Simulation summary

- amorphous InGaZnO4, O atom (bonded to 2 Ga and 1 Zn; 3.58 Å from the defect) at an O vacancy holding one H (charge +1; as H on metal; the missing O was bonded to 1 In and 2 Ga; nearest metals Ga at 1.9 Å, Ga at 2.1 Å, In at 2.3 Å, Zn at 2.8 Å and Zn at 3.1 Å): HSE06 on r²SCAN geometries (remark: such values missed their lab check; a learned potential made the glass; includes a lasting rearrangement of the glass) ¹⁷O NMR quadrupolar coupling parameter C_Q 4.52 MHz